First-principles data

a-Al2O3 (7.2 F/nm²), intact adsorbed SiMe2(NMe2)2, 0.90 nm⁻² coverage
functional: r²SCAN on r²SCAN+rVV10 geometries
remark: one small patch, and a learned potential made the glass; the surface is metastable, as it has a lower form
vacuum level (VL) shift due to the adsorbate, referenced to the adsorbate-free surface: -2.33 eV

reaction Co(EtCp)2(g) + Si2Cl6(g) + 8 H2(g) → CoSi2(s) + 7 C2H4(g) + 6 HCl(g)
functional: r²SCAN+rVV10//rev-vdW-DF2
remark: this method missed its lab check, putting depositions too far uphill
ΔE_rxn (electronic): 5.30 eV
reaction Gibbs energy at 200 °C with all gaseous species at partial pressures of 1 bar: 2.72 eV
reaction Gibbs energy at 300 °C with all gaseous species at partial pressures of 1 bar: 2.08 eV
reaction Gibbs energy at 400 °C with all gaseous species at partial pressures of 1 bar: 1.47 eV

zinc-blende gallium(III) arsenide, ruthenium dopant on a gallium site, ground-state structure at each charge state q
functional: DD-r²SCAN
transition level ε(+1/0) measured from the VBM: 0.70 eV
d(E_T − E_V)/dp, +1/0 level: -3 meV/GPa
d[E_C − ε(+1/0)]/dP: 117 meV/GPa

added Ir atom in a-In2O3, charge q = -1, average of all cells
functional: PBEsol on r²SCAN geometries
remark: not checked against measurements; a learned potential made the glass; a lower path may be missing
effective migration barrier over 10 Å, measured from the lowest site: 3.20 eV

rhodium monosilicide in No. 62, manganese dopant on a silicon site, chemical potentials bounded by the elemental phases or spontaneous vacancy formation, competing compounds not considered
functional: r2SCAN
remark: not checked against measurements
heat of solution of bulk manganese at the Rh-rich limit: 0.26 eV
heat of solution of bulk manganese at the Si-rich limit: 1.95 eV

monoclinic zirconium oxide, complex formed by a silicon dopant on a zirconium site and a lanthanum dopant on a zirconium site, spin-1/2 center with charge 0 and roughly C1 symmetry
functional: r²SCAN on HSE06 geometries
remark: a lower, rearranged state exists
total spin-up minus spin-down population of the La atoms: 0.01 electrons
total spin-up minus spin-down population of the O atoms: 1.02 electrons
total spin-up minus spin-down population of the Si atoms: 0.00 electrons
total spin-up minus spin-down population of the Zr atoms: -0.02 electrons

β-Ga2O3 in C2/m, Sb on Ga's site, charge +1, spin 1/2, on the Ga site with 6 O at a mean 2.00 Å, about Cs symmetry, nucleus: O with 3 Ga at 1.89 to 2.12 Å and 1 Sb at 2.17 Å, 2.17 Å from the atom with the most spin, mean of 2 alike
functional: r²SCAN on HSE06 geometries
remark: this charge is never the stable one; in a test radical the isotropic part was over 25% off the all-electron value
¹⁷O Fermi contact term: -98.7 MHz
¹⁷O anisotropic hfi parameter (A∥ − a)/2: -12.9 MHz

In/W(100) (single adatom)
functional: transition-state theory on r²SCAN+rVV10
remark: this method missed its lab check on barriers; the slab's magnetism may be an artefact
jump rate per path in the next-easiest direction after the easiest at 25 °C: 2.7e-08 s⁻¹
jump rate per path in the next-easiest direction after the easiest at 100 °C: 0.00030 s⁻¹
jump rate per path in the next-easiest direction after the easiest at 250 °C: 13 s⁻¹
jump rate per path in the next-easiest direction after the easiest at 400 °C: 4600 s⁻¹

(101) face of α-cristobalite (SiO2) bearing 4.9 single silanols (≡Si–OH) per square nanometre, reaction O-H* + SiMe3(NHSiMe3) + MeNH2 → O-SiMe3* + SiMe3(NH2) + MeNH2 (first ligand exchange), simulation box cross-sectional area: 1.63 nm2
functional: rev-vdW-DF2//r²SCAN+rVV10
remark: not checked against measurements; the by-product is still bonded
energy of the adsorbed products relative to the separated reactants, prior to desorption: -0.85 eV
desorption energy of both gaseous products: 0.19 eV

solid Pd(C8H8F6NO2)2 (C8H8F6NO2 has SMILES COCCN=C(C=C([O-])C(F)(F)F)C(F)(F)F), molecular crystal, space group P-1, 2 formula units per primitive cell, an ordered model of a disordered crystal
functional: rev-vdW-DF2
lowest optical phonon frequency at Γ: 22 cm⁻¹

bare rutile SnO2(110), ordered monolayer of the phosphonic acid C4H11O3P (R-PO(OH)2 → RPO3H* + H*, R = butyl, H* on a surface anion), 2.33 molecules per nm², 1 per cell
functional: rev-vdW-DF2
remark: sensitive to the slab's thickness; protons moved, so the layer isn't quite the equation's product
number of tail bonds in the gauche conformation: 0 per cell
mean number of adsorbate–substrate bonds: 2 per molecule
average O(molecule)–Sn(surface) bond distance: 2.08 angstrom

O interstitial near the amorphous HfO2/amorphous InGaZnO4 interface, 0.7 Å into the amorphous InGaZnO4 from interface 2, bonded to 1 Hf + 1 In + 1 O at charge +1, bonded to 2 Hf + 1 In at charge -2, Fermi level at the VBM of amorphous InGaZnO4, against O2 molecules
functional: HISS
remark: one site in one model; the defect moves or rebonds away from this site; not checked against measurements
formation energy (q = -2): 6.31 eV